Calculated properties

PbCl4 (C2/c) / PBEsol+D3(BJ) / computed E_gap: 1.11 eV
C1 Si5 (Cm, monoclinic) / r2SCAN meta-GGA / V/N: 16.8 Å³ per atom
CuAu-ordered InGaP₂ (P-4m2, tetragonal), -0.5% uniaxial strain along [001] / DFT (PBEsol) / computed E_gap: 0.91 eV [observed: unstrained InGaP2 (phase not stated): band gap = 1.8 eV]
WRuNi2 (I-4m2) / PET-OMat-S (machine-learned potential) (remark: without LO-TO splitting) / maximum zone-center phonon frequency (no LO-TO splitting): 236 1/cm
Au1 Ga1 Ti1 (F-43m, cubic) / DD-r2SCANH / computed smallest valence-to-conduction band gap at the same k-point: 1.310 eV
Al1 Ga5 P6 (P31m, trigonal) / DFT (PBEsol) / formation enthalpy: -0.43 eV per atom
Cu2 Ga1 In1 Se4 (I-4, tetragonal) / DFT (PBEsol) / V/N: 24.2 Å³ per atom
Cs1 I6 La1 Rb2 (R3, rhombohedral) / r2SCAN meta-GGA (remark: without LO-TO splitting) / maximum zone-center phonon frequency (no LO-TO splitting): 129 1/cm